Calculated properties

r²SCAN+U run on Mn5SiO12 (Cmmm), (110) slab finished: surface energy per unit area = 1.45 J/m²
r2SCAN run on TaV5C3 (C2/m), (111) slab finished: surface energy per unit area = 2.84 J/m²
r2SCAN run on Nb2V4O9 (P1), (1-11) slab finished: surface energy per unit area = 1.38 J/m²
r2SCAN run on CdAs2 (I4_122), (211) slab (remark: perhaps lowered by a distortion) finished: surface energy per unit area = 0.52 J/m²
r2SCAN run on Co6PdPt (P4/mmm), (001) slab finished: surface energy per unit area = 1.93 J/m²
r2SCAN run on Fe4Al2O9 (P-3c1), (01-11) slab finished: surface energy per unit area = 1.54 J/m²
r²SCAN+rVV10 run on LiIn4GeBi3 (P-43m), (310) slab finished: surface energy per unit area = 0.63 J/m²
r2SCAN run on Pd2CoSi (Pnma), (011) surface finished: surface energy per unit area = 1.63 J/m²
r2SCAN run on Mo2Re2H3 (Pbam), (010) slab finished: surface energy per unit area = 2.11 J/m²
r2SCAN run on Fe3Al (Pm-3n), (310) slab finished: surface energy per unit area = 2.23 J/m²
r2SCAN run on Ti4Cr2Ge5 (Ibam), (110) surface finished: surface energy per unit area = 1.33 J/m²
r2SCAN run on HfMn3Co8Si4 (Pm-3m), (210) slab finished: surface energy per unit area = 2.51 J/m²
r²SCAN+U run on Rb7Cu6O13 (Cmcm), (001) slab finished: surface energy per unit area = 0.25 J/m²
r²SCAN+rVV10 run on PdTe2O5 (C2/c), (100) surface finished: surface energy per unit area = 0.34 J/m²
PBEsol run on ThCr2Ge2 (I4/mmm), (103) slab finished: surface energy per unit area = 1.46 J/m²
r2SCAN run on SnNb2SbO7F (P2_1), (001) slab finished: surface energy per unit area = 0.57 J/m²
r²SCAN+rVV10 run on ZnGeSb2 (Pmma), (001) slab finished: surface energy per unit area = 0.61 J/m²
r2SCAN run on CrNb5O6 (P4/mmm), (100) slab finished: surface energy per unit area = 1.48 J/m²
r²SCAN+rVV10 run on HgSnSe (Cmme), (001) surface finished: surface energy per unit area = 0.31 J/m²
r2SCAN run on Th4Ir7Cu (R-3m), (10-11) slab (remark: perhaps lowered by a distortion) finished: surface energy per unit area = 1.80 J/m²
r2SCAN run on Tl2RaGeTe4 (I-42m), (211) surface finished: surface energy per unit area = 0.26 J/m²
r2SCAN run on GaTiSbO6 (P-42_1m), (001) slab finished: surface energy per unit area = 1.31 J/m²
PBEsol run on Co2Be (I4/mcm), (110) slab finished: surface energy per unit area = 3.07 J/m²
r2SCAN run on CsFeMoO5 (P2_12_12_1), (010) slab finished: surface energy per unit area = 0.48 J/m²
r2SCAN run on Y3TiPd12 (Im-3m), (111) surface finished: surface energy per unit area = 1.57 J/m²
r²SCAN+rVV10 run on TiMnFeGa (F-43m), (111) slab finished: surface energy per unit area = 2.21 J/m²
r2SCAN run on FeBeSi (I4mm), (110) surface, no spin finished: surface energy per unit area = 2.22 J/m²
r2SCAN run on MnAl2 (Immm), (101) slab finished: surface energy per unit area = 1.19 J/m²
r2SCAN run on Nb4Fe5Sb4 (P-43m), (100) slab finished: surface energy per unit area = 1.85 J/m²
PBEsol run on Re3Si (R-3c), (21-31) slab finished: surface energy per unit area = 2.52 J/m²
r2SCAN run on Ir4As3 (Pnma), (001) slab finished: surface energy per unit area = 1.07 J/m²
r²SCAN+rVV10 run on chalcopyrite-type ZnSnSb2, (101) slab finished: surface energy per unit area = 0.71 J/m²